DFT results

Crystal	Space group	Method	Interband part of Im ε(ω) at a photon energy of 3 eV	Interband part of Im ε(ω) at a photon energy of 5 eV
Sc2NiIr3Si4	P-4m2	r²SCAN	12	7.4